orthorhombic Ni10Co2FeMn3 (space group Fmmm) by GGA-PBEsol -> density of states N(E) averaged over approximately E_F ± 0.4 eV 1.136 states/eV per atom, spin polarization near the Fermi level 8.73 %, max. atomic spin moment m_s 2.930 Bohr magnetons
C15 NbCo2 (space group Fd-3m), Sb substituting for Nb, 1 in 8 by AM05 -> density of states N(E) averaged over approximately E_F ± 0.4 eV 1.496 states/eV per atom
Ti3Mo3Ge2Si (space group P31m), neutral Ge vacancy, 27-atom cell by HISS -> density of states N(E) averaged over approximately E_F ± 0.4 eV 0.421 states/eV per atom
rhombohedral discandium carbide (Sc2C) (space group R-3m), Sc_i^{×}, calculated in a cell of 36 atoms by LDA -> density of states N(E) averaged over approximately E_F ± 0.4 eV 0.774 states/eV per atom
monoclinic Al4Pt2Cr (space group C2/m), Si_Al (11-fold site), 1 in every 24 substituted by MS-B86bl -> density of states N(E) averaged over approximately E_F ± 0.4 eV 0.187 states/eV per atom, spin polarization near the Fermi level -0.10 %, max. atomic spin moment m_s 3.049 Bohr magnetons
monoclinic Zn9Zr2Y (space group C2/m) by r²SCAN+SOC -> density of states N(E) averaged over approximately E_F ± 0.4 eV 0.628 states/eV per atom
Nb3SiC (space group Cmcm) by GGA-PBEsol -> density of states N(E) averaged over approximately E_F ± 0.4 eV 0.435 states/eV per atom
Chevrel-phase Mo6KS8, Cl_S (3-fold site), 1 in every 16 substituted by r²SCAN+D3(BJ)-ATM+SOC -> density of states N(E) averaged over approximately E_F ± 0.4 eV 0.530 states/eV per atom
monoclinic Al3Nb2Hf4C3 (space group C2/c) by HISS -> density of states N(E) averaged over approximately E_F ± 0.4 eV 0.270 states/eV per atom
HfZr3STe7 (space group P3m1), Y substituting for Hf, 1 in 4 by HISS -> density of states N(E) averaged over approximately E_F ± 0.4 eV 0.116 states/eV per atom
rhombohedral Ag3Ti3S8 (space group R-3m), Xe_i^{×}, calculated in a cell of 28 atoms by r²SCAN (remark: doubtful: the average over energy may be far from the value at the Fermi level itself, and can even change the other way) -> density of states N(E) averaged over approximately E_F ± 0.4 eV 0.301 states/eV per atom
MgScPt (space group Pnma) by HSE -> density of states N(E) averaged over approximately E_F ± 0.4 eV 0.451 states/eV per atom